First-principles data

| compound | symmetry | method | energy relative to the P-1 ordering [meV/atom] |
|---|---|---|---|
| K4AuI2Cl | P2/m | PET-OMAD-S (machine-learned potential) | -6.550 |